Computed values

With DD-PBE0 on HSE06 geometries, we obtain for the La_Zr–v_O complex in zirconium silicate [I41/amd, No. 141] (charge +2, spin 1/2, about C1 symmetry, nucleus: Si with 4 O at 1.61 to 1.65 Å, 2.89 Å from the atom with the most spin) (remark: the defect's images may have set the spin's place) a Voronoi spin population of the atom of -0.004 electrons.

Calculations on an O atom (bonded to 2 Si at 1.60 to 1.61 Å with an angle of 148°; 4.8 Å from the defect's centre; 2.5 Å into the amorphous SiO2 from the interface) at an O vacancy (charge 0; 5.4 Å into the amorphous SiO2 from the interface) in a stack of SiO2/4H-SiC(1-100) stack with r²SCAN ΔSCF on HSE06 geometries (remark: atoms' shifts narrowly missed their lab check; one small model of the interface) yield a core-level shift (CLS) of O 1s from its mean binding energy inside the pristine (defect-free) amorphous SiO2 of -0.38 eV.

Calculations on an O atom (bonded to 3 Ga; 3.61 Å from the defect) at an O vacancy with two H 3.4 and 5.8 Å away (charge +2; as one H on metal and a hydroxyl; the missing O was bonded to 2 Ga and 1 Zn; the metals nearest to the vacant site are Ga at 1.7 Å, Ga at 2.0 Å, Zn at 2.2 Å, Ga at 3.3 Å and Zn at 3.4 Å) in amorphous oxide of Ga and Zn in the atomic ratio 2:1 with r2SCAN meta-GGA (remark: not checked against measurements; a learned potential made the glass; includes a lasting rearrangement of the glass; without the cell's charged background, about 0.2 eV higher per unit of positive charge; with the core hole its sign may differ) yield an initial-state O 1s binding energy relative to the average for oxygen in the defect-free film of 0.10 eV and an O 1s binding energy shift without final-state effects, relative to the same atom in the absence of the defect of 0.22 eV.

Calculations on the Ru/o-HfO2/Ru stack in short circuit ((111)-oriented Pca2_1 film, (0001)-oriented metal) (6 cation planes thick, hcp Ru strained to fit the film, abrupt single-domain model, polarization counted from cubic fluorite, with 1/2 O added for each outermost cation at its top interface, at the top electrode) with LDA on r²SCAN+rVV10 geometries (remark: the same calculation in r2SCAN+rVV10 missed its lab check; includes any change in the interface's bonding) yield an n-type Schottky barrier for P away from the electrode relative to P toward it of -0.11 eV.

With LDA on r²SCAN+rVV10 geometries, we obtain for a free-standing (010) film of 6 cation layers cut from polar orthorhombic (Pmn21) HfO2 (indexed on a 3.4 × 5.1 × 3.8 Å cell, with 2 H2O taken up on each face per 26 Å² cell) (remark: the same calculation in r2SCAN+rVV10 missed its lab check) a surface formation energy (mean of both faces, relative to the crystal and free H2O at 0 K) of -0.39 J m⁻² and an E_ads per H2O on the clean slab (negative if exothermic) of -1.341 eV.

Calculations on the gas-phase protolysis Ni(Me-amd)2 + N2H4 → Ni(Me-amd)(NH2NH) + HMe-amd (HMe-amd: N,N'-dimethylacetamidine, Me-amd: N,N'-dimethylacetamidinate) with transition-state theory with Eckart tunneling on r²SCAN-D4//ωB97X-D3(BJ) (remark: the same calculation in ωB97M-V missed its lab check on rates; overstated, as the saddle lies below the reactants) yield a log₁₀ of the second-order rate constant (cm³ molecule⁻¹ s⁻¹) in the infinite-pressure limit at 100 °C of -11.9, a log₁₀ of the second-order rate constant (cm³ molecule⁻¹ s⁻¹) in the infinite-pressure limit at 200 °C of -10.9, a log₁₀ of the second-order rate constant (cm³ molecule⁻¹ s⁻¹) in the infinite-pressure limit at 300 °C of -10.7 and a log₁₀ of the second-order rate constant (cm³ molecule⁻¹ s⁻¹) in the infinite-pressure limit at 400 °C of -11.1.

Calculations on the reaction of the F⁻ anion with Ti(OH)3–OTi(OH)3 (model compound for TiO2) that cleaves the Ti–O linkage in water (no additional explicit waters, 1 M etchant, path with the incoming group binding the metal first) with ωB97M-V/C-PCM//B3LYP-D4 (remark: this method missed its lab check; includes the metal's uptake of water; the metal may hold too few waters; with so few waters the separated reactants lie too high, so the etchant seems too reactive; forms with a further bridge, which can be much lower, were left out) yield a Gibbs free energy of the reactant complex relative to the separated reactants at 25 °C of -74.8 kJ/mol, a ΔG_TS1 relative to the sum of the isolated reactants (Ti–F bond making, T = 25 °C) of -57.2 kJ/mol, a Gibbs free energy change from the separated reactants to the bond-intact intermediate bearing a new non-water ligand on the metal center at 25 °C of -95.2 kJ/mol, a G(TS2) − G(separated reactants) for the Ti–O bond-breaking step at 25 °C of -47.5 kJ/mol and a Gibbs free energy change from the separated reactants to the product complex at 25 °C of -57.7 kJ/mol.

With r²SCAN ΔSCF on r²SCAN+rVV10 geometries, we obtain for a surface Zr atom (bonded to 6 O; 1.4 Å below the adsorbate-free surface's top heavy atom) beside intact adsorbed EtCOOH on ZrO2(-111) (monoclinic, hydroxylated, bridging OH at 4.5 nm⁻²) (adsorbed at a surface density of 0.75 × 10¹⁴ per cm²) (remark: its lab check passed, but had no case like this; its calibration, in a metal, may not carry over; at best metastable, as a reacted form is lower; a bond of the surface opens; less sure for a transition metal in a compound) a Zr 3d5/2 BE (vs. E_vac of the adsorbate-free surface, one-point calibration to experiment) of 186.40 eV.

With r2SCAN meta-GGA, we obtain for an O atom (bonded to 3 Ga; 3.01 Å from the defect) at an O vacancy (charge +2; the missing O was bonded to 2 Ga and 2 Zn; nearest metals Zn at 2.1 Å, Ga at 2.5 Å, Ga at 2.6 Å, Ga at 2.6 Å and Zn at 2.7 Å) in amorphous oxide of Ga and Zn in the atomic ratio 1:2 (remark: such values missed their lab check; a learned potential made the glass) a ¹⁷O NMR quadrupolar coupling parameter C_Q of -5.29 MHz and an asymmetry ηQ of the quadrupole coupling tensor of 0.84.

Calculations on an isolated Bi atom adsorbed at the B-type ledge of Hf(0001) (triangular microfacet geometry) with RPBE (remark: the same calculation in r2SCAN+rVV10 missed its lab check on barriers; the program warned about an electronic state) yield an activation energy for adatom hopping along the foot of the step of 0.250 eV, a downhill hopping barrier across the step, from the upper edge of 0.604 eV, an Ehrlich–Schwoebel barrier for hopping (step-descent saddle energy minus terrace saddle energy) of 0.534 eV and a descent saddle-point energy for the exchange mechanism, relative to the upper-edge adsorption site of 0.247 eV.

Calculations on gaseous SrF (name: strontium monofluoride) with binary-encounter-Bethe (BEB) theory on Hartree-Fock orbitals with an ωB97M-V threshold (remark: this method missed its lab check) yield a peak electron-impact total ionization cross section (TICS) of 5.87 Å².

Calculations on the band of the rock of SnH2 bonded to Ge (mixed with the torsion of SnH2 bonded to Ge; one mode per cell) at the reacting site after the step SnH4(g) → SnH3* + H* (at neighbouring atoms of two dimers in one row (bare Si and bare Ge)) on Si(001)-2×1 surface without adsorbates (lateral cell size 2.4 nm²) with GGA-PBEsol (remark: the product may have lower forms) yield a wave number (harmonic) of 365 cm^-1.

Calculations on Cr_i diffusion in quartz-type germania (path: the lowest for long-range travel along one line, charge +3) with GGA-PBEsol (remark: a rival form or path lies close; the supercell may bias an open shell's anisotropy; not checked against measurements) yield a lowest eigenvalue of the saddle-point elastic dipole tensor relative to the orientation-averaged ground state (positive for lattice expansion) of 0.5 eV, a middle eigenvalue of ΔP = P_saddle − ⟨P_ground state⟩, with ⟨ ⟩ the average over orientations (positive for lattice expansion) of 1.3 eV and a maximum eigenvalue of the elastic dipole difference P_saddle − ⟨Pgs⟩, with ⟨ ⟩ the average over orientations (positive = expansive) of 2.1 eV.

Calculations on the etch step (*N)SiF3 + HCl(g) → *NH + SiClF3(g) (HCl breaking the last Si-N back bond; once the site has reacted with 2 HF) on amorphous Si3N4 with 4.3 NH2 and 4.3 NH per nm² (at the Si that starts bonded to F at 1.57, F at 1.58, F at 1.59 and N at 1.68 Å, whose 1.68 Å bond breaks, 1.16 nm² cell) with transition-state theory on rev-vdW-DF2//r²SCAN+rVV10 (remark: r2SCAN+rVV10 missed its lab check on barriers; a higher saddle may lie on the way; its edge-sharing tetrahedra may be unusually reactive; one patch of a glass that a learned potential made; one site of one small amorphous model; the reference surface relaxed to a lower form; the surface is metastable, as it has a lower form) yield a log10(r/s⁻¹) for barrier crossing per vacant site from the gas at 1 Torr and 250 °C of -17.6 and a log10(r/s⁻¹) for barrier crossing per vacant site from the gas at 1 Torr and 600 °C of -9.5.

Calculations on the Mg_In–v_In complex in bixbyite indium(III) oxide (lowest-energy configuration for each charge state) with DD-r²SCAN (remark: the supercell may bias an open shell's anisotropy; not checked against measurements) yield a minimum dE_f/dε over defect orientations for biaxial tensile strain in the (001) plane, charge state 0 of -35 meV/%, a maximum dE_f/dε over defect orientations for biaxial tensile strain in the (001) plane, charge state 0 of 41 meV/%, a strain derivative of the defect formation energy for uniaxial stress along [110] (tensile strain positive), charge state 0, minimum over defect orientations of -52 meV/% and a strain sensitivity of the defect formation energy under [110] uniaxial tensile stress, signed maximum over orientations (q = 0) of 27 meV/%.

Calculations on Zr migration by the vacancy mechanism in RuAl [Pm-3m] (starting from Zr on Ru's site and a vacancy of Ru, whose lowest pair has Zr moved to Al's site) with optB86b-vdW on r²SCAN geometries (remark: the same calculation in r2SCAN missed its lab check; an upper bound) yield an activation energy for diffusion with a frozen-in vacancy concentration of 2.09 eV.

Calculations on Co on Al's site in wurtzite AlN [P63mc] (charge -2, spin 1, about C1 symmetry, nucleus: Al with 4 N at 1.81 to 1.92 Å, 3.02 Å from the atom with the most spin) with HSE06 hybrid DFT yield a ²⁷Al CQ of -7.52 MHz, an asymmetry of the EFG tensor of 0.22, a Voronoi spin population of the atom of -0.008 electrons, a s-projected spin magnetization within the atom's PAW sphere of 0.001 electrons, a p contribution to the site's PAW-sphere spin magnetisation of -0.001 electrons and a Nd↑ − Nd↓ in the atom's PAW sphere of -0.001 electrons.

Calculations on a Ga atom (neighbours O at 1.86, 1.91, 2.06 and 2.12 Å; H at 1.58 Å; nearest metal Ga at 3.17 Å; 1.58 Å from the defect) at an O vacancy holding one H (charge -1; as H on metal; the missing O was bonded to 3 Ga; nearest metals Ga at 1.6 Å, Ga at 1.8 Å, Ga at 2.5 Å, Ga at 3.4 Å and Ga at 3.6 Å) in amorphous oxide of In and Ga in the atomic ratio 1:5 with HSE06 ΔSCF on r²SCAN geometries (remark: not checked against measurements; a learned potential made the glass; metals trap two of the electrons, and in HSE06 such forms are almost never as stable as charge +1; without the cell's charged background, about 0.2 eV higher per unit of positive charge) yield a Ga 2p BE shift vs. mean Ga BE of the defect-free film of 0.09 eV.

With HSE06 (relaxed in HSE06), we obtain for F_i defect in amorphous Ga-Zn oxide, cation ratio Ga:Zn = 5:1 (site where it relaxes to a fluoride ion in charge state -1, F coordinated to two Ga atoms at 1.96 and 2.03 Å, EF at the CBM, relative to ½F2) (remark: a learned potential made the glass; not checked against measurements; one site in one model; includes a lasting rearrangement of the glass) a formation energy in charge state -1 of -3.43 eV.

Calculations on the band of the C-H stretch of CH3 bonded to N (the 3rd highest in wavenumber of 4 such; one mode per cell) at the reacting site after the step Hf(NMe2)4 → Hf(NMe2)3* + NMe2* on O/Ru(0001) at θ = 1/4 ML, hcp hollow sites, (2×2) (lateral cell size 1.0 nm²) with r²SCAN+rVV10 (remark: the product may have lower forms) yield an average length of the stretching bonds of 1.111 angstrom and a longitudinal Cartesian force constant between the bonded atoms of 24.7 eV/Å².

Calculations on the reaction cyclo[CH(SiCl2)CHCHCHCH]* → cyclo[CH(SiCl)CHCHCHCH]* + Cl* on Si-terminated Mo5Si3(110) with harmonic transition-state theory on RPBE//rev-vdW-DF2 (remark: the barrier may be too low, as DFT didn't follow the whole path) yield a log10 k_fwd (s⁻¹) at 200 °C of 9.1, a log10 k_fwd (s⁻¹) at 300 °C of 9.8, a log10 k_fwd (s⁻¹) at 400 °C of 10.2 and a log10 of the backward rate constant in site⁻¹ s⁻¹ at 300 °C and unit coverages of 5.7.

With rev-vdW-DF2, we obtain for N(CH3)2-precovered (3.7 nm⁻²), Si-terminated Mo3Si(110) with adsorbed MoCl4 (simulation cell of 1.35 nm² in the surface plane) (remark: the layer rearranges into a higher form than its reference, and a lower one may exist; the search may have missed a lower arrangement of the layer) a shortest Mo-Si distance (adsorbate Mo, surface Si) of 2.68 angstrom, a shortest molybdenum-molybdenum bond from adsorbate to surface of 2.71 angstrom, a shortest Cl-Si distance (adsorbate Cl, surface Si) of 2.32 angstrom, a shortest Cl-Mo distance (adsorbate Cl, surface Mo) of 2.52 angstrom and a maximum Mo-Cl bond length within the adsorbate of 2.47 angstrom.

With B3LYP-D4/C-PCM, we obtain for the second transition state of the water-only wet etch step breaking the Si-N bond of the silicon nitride cluster Si(OH)3-NHSiH3 (6 further explicit waters, in pure water, associative path; at this point: Si-N breaks) a Si(central)–N(leaving) bond length of 2.431 angstrom and a magnitude of the imaginary vibrational frequency of 187 cm^-1.

With RPBE, we obtain for diffusion of the interstitial C along the coincidence interface of tetragonal MoSi2(110) with β-Si3N4(0001) (3:1 lattice match, 29.9° rotation, strains of 3.1% and 2.8% in Si3N4) (remark: the same calculation in r2SCAN missed its lab check; an idealized interface) an energy barrier to migration along [-111] of 2.59 eV, an in-plane migration barrier perpendicular to [-111] of 2.54 eV, a migration barrier along the easiest direction, referenced to bulk of 2.18 eV and a migration barrier in the easiest direction minus the bulk's, plus the segregation energy of -2.20 eV.

With r²SCAN ΔSCF on r²SCAN+rVV10 geometries, we obtain for a Cl atom (in Cl2MoO2; bonded to Mo; one of 2 alike) of reacted MoO2Cl2 (turned into Cl2FMoO2 (with F from the slab, on F and Sn)) on rutile SnO2 (110) surface after fluorination (4.7 × 10¹⁴ terminal and 4.7 × 10¹⁴ bridging F atoms/cm²) (adsorbed at a surface density of 0.78 × 10¹⁴ per cm²) (remark: its lab check passed, but had no case like this; other products may be lower) a Cl 2p3/2 BE (vs. E_vac of the adsorbate-free surface, one-point calibration to experiment) of 204.64 eV.

Calculations on Cu at the Σ3 (111)[1-10] symmetric tilt grain boundary in bcc Ta (one solute atom per 0.76 nm²) with r2SCAN meta-GGA (remark: only its sign was checked against measurements; the host has moments that may be an artifact) yield a change in ideal work of separation per segregant atom, Rice-Wang thermodynamic model, segregant remaining at its as-fractured site (negative if embrittling) of 0.33 eV and a ΔW_sep (solute at its as-cleaved surface site) of 0.07 J m⁻².

With HSE06-D3(BJ)//r²SCAN+rVV10, we obtain for the etch step ClF3(g) → Cl (on 1 P) + F (on 1 Ga and 1 P) + 2 F (each on 1 Ga), with the surface's Ga-P parted (ClF3 breaking its Cl-F bond) on clean GaP(110) surface (lateral cell area of 1.25 nm²) (remark: not checked against measurements) a ΔE from the separated reactants to the product of -8.10 eV.

Calculations on the aqueous conversion of [Cu(C3H5O3)(H2O)2] (distorted T-shaped, singlet, ligand bound by 1 carboxyl O, protonated at alcohol O) to [Cu(C3H5O3)(H2O)] (T-shaped, singlet, ligand bound by 1 alcohol OH and 1 carboxyl O, protonated at coordinated alcohol O) (balanced by liquid water; ligand, in any protonation state: L-lactate) with r²SCAN-D4/SMD//B3LYP-D4 with no outer waters (remark: not checked against measurements) yield a standard Gibbs energy difference (products − reactants) at 25 °C of 2.7 kJ/mol.

With rev-vdW-DF2, we obtain for Ga(CH3)3 on bare Ni(100) (coverage 1.04 per nm², reacted: split into GaCH3 (on Ni) and 2 × CH3 (on Ni), 2 Ga-C bonds opened) (remark: the same calculation in r2SCAN+rVV10 missed its lab check; other products may be lower) a reactive chemisorption energy, gas-phase reference (negative = exothermic) of -2.51 eV.

With transition-state theory on rev-vdW-DF2//r²SCAN+rVV10, we obtain for the etch step NF3(g) → F (on 1 Si) + NF2 (on 1 Ge) (NF3 breaking its N-F bond) on clean Si0.5Ge0.5(100)-p(2×2) with buckled dimers (periodic slab with a lateral area of 1.22 nm²) (remark: not checked against measurements; one random arrangement of the alloy) a log10(r/s⁻¹) for barrier crossing per vacant site from the gas at 1 Torr and 25 °C of 3.3, a log10(r/s⁻¹) for barrier crossing per vacant site from the gas at 1 Torr and 250 °C of 3.0, a log10(r/s⁻¹) for barrier crossing per vacant site from the gas at 1 Torr and 600 °C of 3.0 and a log10(k/s⁻¹) for barrier crossing from the adsorbed state at 25 °C of 11.9.

Calculations on TiO2 [P42/mnm] (rutile-type structure, in shear on (110) along [001], other stresses relaxed) with r2SCAN meta-GGA yield a lowest Christoffel eigenvalue ρv² over all propagation directions at 1.4% shear strain of 46.7 GPa.

Calculations on the F-43m BAs host with germanium incorporated at 1.56% of the arsenic lattice positions (5.7×10²⁰ cm⁻³) (neutral dopants in a periodic supercell, undoped r2SCAN lattice parameters, without SOC) with HSE06 on r²SCAN geometries (remark: not checked against measurements) yield a zone-folding-corrected Fermi velocity ratio vF(doped)/vF(undoped band) of 0.98, a band-unfolding weight on the Fermi surface of 94 %, a contribution of germanium orbitals to the band on the Fermi surface (FS) of 3.4 % and a host band weight on the substitution site before doping (at the Fermi surface) of 0.9 %.